With r2SCAN on r2SCAN+rVV10 geometries, we obtain for the reaction Si-N + HF → Si-F + H-N of one molecule with one Si-N bond in amorphous SiOCN with 11% H (modelled as Si40O40N18C10H14) (mean over 3 typical bonds) (remark: the same calculation in r2SCAN+rVV10 missed its lab check on reaction energies; the glass is a bond-switching model; at some sites the attacked bond doesn't fully break) an E(product) − E(empty glass) − E(free molecule) of 0.60 eV.
With PW6B95-D3(BJ)//ωB97X-D3(BJ), we obtain for the product complex of the gas-phase protolysis Rh(CH2CHCH2)3 + CH3OH → Rh(CH2CHCH2)2(CH3O) + CH3CHCH2 (singlet) (remark: not checked against measurements) an enthalpy relative to the separated reactants at 298 K of 9.6 kJ mol⁻¹.